r2SCAN predicts that NaNpO$_2$(AsO$_4$) [P$\bar{1}$] has a magnetisation of 0.082 T.